Calculated properties

hydroxylated α-cristobalite SiO2(101) (single silanols, 4.9 OH/nm²), C atom (bonded to H, 2 C and Sc; C-C 1.42 Å, C-Sc 2.46 Å; one of 8 alike) of intact adsorbed Sc(MeCp)3, at a coverage of 0.61/nm² by HSE06 ΔSCF on r²SCAN+rVV10 geometries (remark: its lab check passed, but had no case like this; partly dissociated, with a bond stretched by over 18%) -> BE(C 1s) relative to E_vac of the surface prior to adsorption (single-line experimental calibration) 289.21 eV
Ru(0001) with 1 ML of H in fcc sites, C atom (in C12H33HfN4, which has no bond to the surface; bonded to 2 H, N and C; C-N 1.46 Å, C-C 1.51 Å) of reacted Hf(NEtMe)4 (turned into C12H33HfN4 (with H from the slab, with no bond to the surface)), at a coverage of 0.63/nm² by r²SCAN ΔSCF on r²SCAN+rVV10 geometries (remark: its lab check passed, but had no case like this; other products may be lower; the hole is probably overscreened in this small cell) -> C 1s core-level binding energy (CLBE, Fermi-level reference, aligned to one measured peak) 286.00 eV
a-HfO2 (6.7 F/nm²), C atom (bonded to 2 H, C and Zn, and to Hf of the surface) of intact adsorbed ZnEt2, at a coverage of 0.84/nm² by PBEsol ΔSCF on r²SCAN+rVV10 geometries (remark: its lab check passed, but had no case like this; one small patch, and a learned potential made the glass; the surface is metastable, as it has a lower form; a bond of the surface opens) -> BE(C 1s) relative to E_vac of the surface prior to adsorption (single-line experimental calibration) 289.63 eV
hydroxylated α-Al2O3(0001) surface with 15.3 bridging OH groups per nm², C atom (in a molecule with no bond to the surface; bonded to 2 H and 2 C; one of 2 alike) of intact adsorbed tricarbonyl(1,3-cyclohexadiene)ruthenium, at a coverage of 0.73/nm² by PBEsol ΔSCF on r²SCAN+rVV10 geometries (remark: its lab check passed, but had no case like this) -> BE(C 1s) relative to E_vac of the surface prior to adsorption (single-line experimental calibration) 289.84 eV
OH-terminated m-ZrO2(-111) (4.5 bridging OH nm⁻²), C atom (bonded to 3 H and N; C-N 1.45 Å; one of 9 alike) of intact adsorbed Ta(NMe2)5, at a coverage of 0.75/nm² by r²SCAN ΔSCF on r²SCAN+rVV10 geometries (remark: its lab check passed, but had no case like this; at best metastable, as a reacted form is lower; a bond of the surface opens) -> BE(C 1s) relative to E_vac of the surface prior to adsorption (single-line experimental calibration) 289.58 eV
(010)-oriented β-Ga2O3 with a hydroxylated surface (terminal OH: 5.8 × 10¹⁴ cm⁻², bridging OH: 5.8 × 10¹⁴ cm⁻²), C atom (in C4H10GaO3; bonded to 2 H, C and Ga; C-C 1.51 Å, C-Ga 1.98 Å) of the adsorbed product of the step O-GaEt2* + O3 → O-GaEt(CH2CH2-OOOH)* (earlier: GaEt3 binds at O-H and loses Et as C2H6), at a coverage of 0.73/nm² by r²SCAN ΔSCF on r²SCAN+rVV10 geometries (remark: its lab check passed, but had no case like this; the product may have lower forms) -> BE(C 1s) relative to E_vac of the surface prior to adsorption (single-line experimental calibration) 289.10 eV